Simulation summary

| Compound | Space group | System | Functional | Surface energy γ [J m-2] |
|---|---|---|---|---|
| NiCoSi4(100) slab | Pmmn, #59 | 3.8 Å thick layer | PET-OMat-S (machine-learned potential) | 1.5 |